Computed values

1. bare amorphous HfO2 substrate, surface Hf atom (bonded to 5 O; 1.9 Å below the surface's top heavy atom; one of 3 alike): HSE06 ΔSCF on r²SCAN+rVV10 geometries (remark: its lab check passed, but had no case like this; one small patch, and a learned potential made the glass; its calibration, in a metal, may not carry over; less sure for a transition metal in a compound) Hf 4f7/2 CEBE (vs. vacuum, calibrated to one measured line) 21.94 eV